compound; symmetry; case; theory; remark; result
β-Si₃N₄(0001) with 6.0 × 10^14 cm⁻² NH₂ and 6.0 × 10^14 cm⁻² NH; -; etch step (*N)2(*NH)Si(NH2) + H2O(g) → (*N)2(*NH)Si(OH) + NH3(g) (H2O replacing NH2), surface area of 1.50 nm² per cell; r²SCAN+rVV10; not checked against measurements; "adsorption energy of the unreacted molecule (negative = exothermic) -0.45 eV; energy change of reaction, separated reactants to products after desorption -0.74 eV; ΔE_rxn (separated reactants → adsorbed products, before desorption) -1.01 eV; energy of the desorbed gaseous product relative to its adsorbed state 0.27 eV"
vapor-phase conversion of TiF₄ and AlH(CH₃)₂ into TiHF₃ and Al(CH₃)₂F by exchange of ligands; -; -; collision-limit rate theory on ωB97M-V//ωB97X-D3(BJ); "not checked against measurements; no saddle was found, and the real rate may be far lower"; "log10 k∞ at 100 °C (upper limit, k∞ in cm³ molecule⁻¹ s⁻¹) -9.5; log10 k∞ at 200 °C (upper limit, k∞ in cm³ molecule⁻¹ s⁻¹) -9.4; log10 k∞ at 300 °C (upper limit, k∞ in cm³ molecule⁻¹ s⁻¹) -9.4; log10 k∞ at 400 °C (upper limit, k∞ in cm³ molecule⁻¹ s⁻¹) -9.4"
the gas-phase dissociative ionization e⁻ + RuO2H2 → Ru(O)H2⁺ (rearranged) + O + 2 e⁻; -; -; PBE0-D3(BJ)//ωB97X-D3(BJ); not checked against measurements; thermodynamic threshold energy at 0 K 13.07 eV
rutile TiO2 with 2 Sc for Ti and 1 O vacancy in 8 formula units; -; lowest arrangement found, (101) film clamped to the lattice of IrO2, space group P1, the ideal rutile cell's axes, single domain at 0 K and fixed strain; r²SCAN+rVV10 with PBEsol's Born charges and ε∞; "this method missed its lab check; undoped rutile TiO2 comes out much too soft"; "min. principal dielectric constant (static) 22.2; median eigenvalue of the static permittivity tensor εs 38.9; largest principal zero-frequency dielectric constant 49.5"
reaction SiCl2I* → SiCl2* + I* on Si-terminated ZrSi2(021) (axes c < a < b); -; -; RPBE//rev-vdW-DF2; -; activation energy (Ea) relative to the adsorbed reactant state 0.20 eV
β-Ga2O3; C2/m; N on O's site next to a vacancy of Ga, charge +3, spin 1/2, on the Ga site with 4 O at a mean 1.84 Å and the O site with 3 Ga at a mean 1.91 Å, about Cs symmetry, nucleus: Ga with 5 O at 1.89 to 2.04 Å, 3.22 Å from the atom with the most spin; HSE; the isotropic part lacks core polarization; "⁶⁹Ga isotropic hyperfine coupling 10.3 MHz; Ga-69 dipolar hyperfine constant A_dip (A∥ = A_iso + 2A_dip) 1.51 MHz"
the gas-phase dissociative ionization e⁻ + TaO(NH2) → Ta(NH2)⁺ + O + 2 e⁻; -; -; B2GP-PLYP-D3(BJ)//ωB97X-D3(BJ); "not checked against measurements; a ground state's spin is unsure"; thermodynamic threshold energy at 0 K 15.03 eV
unmodified ZrO₂(1̄11) in the monoclinic phase; -; ordered monolayer of the amine C4H11N (R-NH2 → RNH2*, R = butyl), surface density 2.25 molecules per nm², 1 in each cell; rev-vdW-DF2; not checked against measurements; "ΔE_rxn per molecule (vs uncoated surface + gas, negative if favourable) -1.60 eV; area-normalized reaction energy with respect to the uncoated substrate and the vapor (negative values favorable) -3.6 eV/nm²"